We ran revPBE on melilite-type Ca2ZnSi2O7 and found that its E_f is -2.60 eV per atom.
When NH4Cl phase III is calculated with vdW-DF-cx, the unit-cell parameter a is 3.808 angstrom.
We ran DFT (r2SCAN) on hcp Tc in P63/mmc and found that its longitudinal sound speed is 6.57 km/s, its transverse speed of sound is 3.39 km/s and its T_Debye is 464 K. Experimentally, it has a longitudinal speed of sound of 6220 m/s (hcp, polycrystal, 298 K), a transverse speed of sound of 3270 m/s (hcp, polycrystal, 298 K) and a Debye temperature of 422 K (298 K).
We ran HSE06+D3 on body-centered cubic Na and found that its unit-cell parameter a is 4.052 angstrom. Measurements on it find a = 4.225 Å (bcc, at low temperature).